Calculated properties

monoclinic copper(II) fluoride (P2<sub>1</sub>/c); r2SCANh; calculated energy band gap 3.27 eV